Calculations on the half-Heusler NbRuSb (110) surface (F-43m, #216) with DFT (r2SCAN) yield an electron work function of 4.2 eV. With DFT-PBEsol, we obtain for Sr2La2O5 (Cmce, #64) a density of 6.34 g/cc and an E_compound − E_competing phases of 56 meV per atom.